CsRbW$_{4}$N$_{12}$ in F$\bar{4}$3m / PET-OMAD-S (machine-learned potential) (remark: without LO-TO splitting) / highest phonon wavenumber at q = 0 (without LO–TO splitting): 859 1/cm